{"compound": "amorphous phase of InGaZnO4 (3 K/ps quench)", "system": "O atom (neighbours Ga at 1.85 Å (which has 3 O), Ga at 1.89 Å (5 O), Zn at 1.94 Å (5 O); 3.2 Å from the defect) at an O vacancy holding one H (charge 0; as H on metal; the missing O was bonded to 1 In, 1 Ga and 2 Zn; nearest metals Ga at 1.8 Å, Zn at 2.1 Å, In at 2.4 Å, Zn at 2.5 Å and Ga at 3.5 Å)", "method": "HSE06 on r2SCAN geometries", "remark": "a learned potential made the glass; it may ionize in a larger cell; this form is never the stable one in HSE06", "s-channel spin population in the atom's projector augmented-wave sphere [electrons]": 0.006, "l = 1 projected spin population in the atom's PAW augmentation sphere [electrons]": 0.056}